PoAt2Br6 in C2/c / r²SCAN+rVV10 / E above hull 39 meV atom⁻¹ / ρ 5.21 g/cm^3 / energy of formation including the spin-orbit interaction -0.297 eV per atom